reaction iPr-amd* → CH3CH(CH3)NCCH3* + CH3CH(CH3)N* on Ni/Si-terminated NiSi(010) (axes b < a < c), iPr-amd: N,N'-diisopropylacetamidinate / r2SCAN+rVV10//rev-vdW-DF2 (remark: the same calculation in rev-vdW-DF2 missed its lab check) / intrinsic activation energy of the surface step, from the adsorbed reactant 0.81 eV
reaction HfH(cyclo[CCHCHCHCH])(NH)* → Hf(cyclo[CCHCHCHCH])(NH)* + H* on Hf/N-terminated HfN(100) / r2SCAN+rVV10//rev-vdW-DF2 (remark: the same calculation in rev-vdW-DF2 missed its lab check) / intrinsic activation energy of the surface step, from the adsorbed reactant 1.23 eV
reaction CpH* → (Cp)* + H* on Ni-terminated δ-Ni2Si(100) (axes b < a < c) precovered with 15.3 Si per nm², 1.05 nm² cell / r2SCAN+rVV10//rev-vdW-DF2 (remark: the same calculation in rev-vdW-DF2 missed its lab check on clean surfaces' barriers) / intrinsic activation energy of the surface step, from the adsorbed reactant 1.35 eV / energy of the activated complex relative to the reactant in the gas phase -0.19 eV / ΔEa,app (covered − clean), with gas-phase reference states 1.15 eV
HCHO(ads) → HCO(ads) + H(ads) on C54-TiSi2(131) (Si/Ti termination, a < b < c) / RPBE//rev-vdW-DF2 / intrinsic activation energy of the surface step, from the adsorbed reactant 0.99 eV / energy of the activated complex relative to the reactant in the gas phase -0.67 eV
reaction Al(CH3CH(CH2)CH3)(iPr-amd)* → Al(iPr-amd)* + CH3CH(CH2)CH3* on Al-terminated Ni2Al3(10-11), iPr-amd: N,N'-diisopropylacetamidinate / RPBE//rev-vdW-DF2 (remark: a much lower path may exist) / intrinsic activation energy of the surface step, from the adsorbed reactant 0.58 eV
MoBr4* → MoBr3* + Br* on Mo(110) precovered with 10.7 CO/nm², 1.12 nm² cell / rev-vdW-DF2 (remark: this method missed its lab check on clean surfaces' barriers; it may split as it lands; a ligand has nearly left the adsorbed molecule) / intrinsic activation energy of the surface step, from the adsorbed reactant 0.33 eV
SiH3CH3(ads) → CH3(ads) + SiH3(ads) on the Si-terminated (110) surface of Mo3Si at a PF3 precoverage of 3.7 nm⁻², 1.35 nm² cell / RPBE//rev-vdW-DF2 (remark: the layer rearranges into a higher form than its reference, and a lower one may exist; the reactant is unbound in this method, so this means little) / intrinsic activation energy of the surface step, from the adsorbed reactant 1.35 eV
the reaction CH3CC* → CH2CC* + H* on Al/Ru-terminated RuAl(110) / optB88-vdW//rev-vdW-DF2 (remark: the same calculation in rev-vdW-DF2 missed its lab check) / intrinsic activation energy of the surface step, from the adsorbed reactant 0.86 eV
reaction Ni(CH2CHCH2)(Cp)* → Ni(CH2CCH2)(Cp)* + H* on Si-terminated NiSi2(111) precovered with 5.2 CH2CHCH2 per nm², 1.15 nm² cell / r2SCAN+rVV10//rev-vdW-DF2 (remark: the same calculation in rev-vdW-DF2 missed its lab check on clean surfaces' barriers; the surface itself rearranges; the layer rearranges into a lower form than its reference; the layer has a lower arrangement that the search missed; counts from the reactant's rearranged layer; the top may be too high, as its layer is in a higher form than the reactant's; the search may have missed a lower arrangement of the layer) / intrinsic activation energy of the surface step, from the adsorbed reactant 2.47 eV
Al(CH3)2Cl* → Al(CH3)Cl* + CH3* on CH3-precovered (7.5 nm⁻²) Al/Ni-terminated NiAl(110), 0.94 nm² cell / optB88-vdW//rev-vdW-DF2 (remark: the same calculation in rev-vdW-DF2 missed its lab check on clean surfaces' barriers; an adsorbed state may be short-lived; the layer has a lower arrangement that the search missed; the barrier may be far too high, as the path may not begin at the reactant's lowest pose; the saddle has no imaginary mode on a rigid slab; the layer rearranges into a higher form than its reference, and a lower one may exist) / intrinsic activation energy of the surface step, from the adsorbed reactant 1.26 eV
CCHCHCHCCHCHC* dissociation to CCHCHCCCHCHC* + H* at the (111) surface of platinum / rev-vdW-DF2 (remark: this method missed its lab check) / intrinsic activation energy of the surface step, from the adsorbed reactant 0.72 eV
step Al(CH3)2ClI* → Al(CH3)ClI* + CH3* on the θ phase of CuAl2, (101) facet, Al/Cu-terminated / rev-vdW-DF2 (remark: this method missed its lab check; an earlier saddle may be higher) / intrinsic activation energy of the surface step, from the adsorbed reactant 0.77 eV
O–P bond scission of PO* to O* + P* over Rh(100) / optB88-vdW//rev-vdW-DF2 (remark: the same calculation in rev-vdW-DF2 missed its lab check) / intrinsic activation energy of the surface step, from the adsorbed reactant 1.53 eV
the reaction Ir(CH2CHCHCH2)(Cp)* → Ir(Cp)* + CH2CHCHCH2* on Ir(211) precovered with 7.7 O per nm², 1.82 nm² cell / r2SCAN+rVV10//rev-vdW-DF2 (remark: the same calculation in rev-vdW-DF2 missed its lab check on clean surfaces' barriers) / intrinsic activation energy of the surface step, from the adsorbed reactant 0.74 eV / energy of the activated complex relative to the reactant in the gas phase -2.30 eV / ΔEa,app (covered − clean), with gas-phase reference states 2.65 eV
reaction Ru(EtCp)2* → Ru(EtCp)* + (EtCp)* on Ru(10-15) precovered with 5.9 O per nm², 1.69 nm² cell / RPBE//rev-vdW-DF2 (remark: the layer rearranges into a higher form than its reference, and a lower one may exist; an adsorbate's ring lies on the surface, and has nearly left its metal; an adsorbed state may be short-lived; the search may have missed a lower arrangement of the layer; the reactant is unbound in this method, so this means little) / intrinsic activation energy of the surface step, from the adsorbed reactant 0.32 eV
I atom transfer from adsorbed SiClI3 to the Si-terminated Mo5Si3(110) surface, leaving SiClI2* / rev-vdW-DF2 (remark: this method missed its lab check) / intrinsic activation energy of the surface step, from the adsorbed reactant 1.25 eV / energy of the activated complex relative to the reactant in the gas phase -1.27 eV